formula	space group	case	theory	DD-RSH-CAM donor ionization energy [eV]	DD-RSH-CAM acceptor transition level of the defect relative to the valence band maximum [eV]	distance of the deepest charge transition level from the closer band edge, calculated with DD-RSH-CAM [eV]
ZnSiAsP	I212121	P vacancy	the study of a defect in DD-RSH-CAM (with r2SCAN+rVV10's lattice and size correction)	1.05	0.93	0.93